Simulation summary

## Hhfac adsorbed on Ir(100), Hhfac: hexafluoroacetylacetone (enol)
rev-vdW-DF2 results
shortest bond from adsorbate O to surface Ir: 2.08 Å
shortest bond from adsorbate C to surface Ir: 2.08 Å
longest O-C bond length within the adsorbate: 1.44 Å
longest C-C bond length within the adsorbate: 1.53 Å
longest C-F bond length within the adsorbate: 1.36 Å

## MoO$_{2}$Cl$_{2}$/IrO$_{2}$(110), clean surface, coverage 0.83 per nm², intact
vdW-DF2 results
remark: the thin slab distorts; at best metastable, as a reacted form is lower in r2SCAN+rVV10
shortest bond from adsorbate O to surface Ir: 2.07 Å